Calculated properties

| crystal | space group | functional | density [g/cm³] | energy above competing phases [meV/atom] | cohesive energy [eV/atom] | lab value |
|---|---|---|---|---|---|---|
| B-Nb₂O₅ | C2/c | r2SCAN | 5.22 | -75 | 6.76 | density = 5.29 g/cm³ (B, X-ray); Nb2O5 (phase not stated): cohesive energy = 6.79 eV per atom |